First-principles data

crystal  symmetry  case  functional  distance H···N (to the nearest acceptor that the N-H faces) [Å]  distance N···N (to the nearest acceptor that the N-H faces) [Å]  angle N-H···N (to the nearest acceptor that the N-H faces) [degrees]
hexagonal GaN  -  complex formed by an interstitial hydrogen atom and a gallium-site vacancy, charge -1, C1 but nearly Cs symmetry, atom: the defect's H, with 1 N as neighbours  r²SCAN  2.51  3.28  132
BN  F-43m  vacancy of B next to interstitial H, charge 0, C3v symmetry, atom: the defect's H, with 1 N as neighbours  r²SCAN  2.01  2.76  128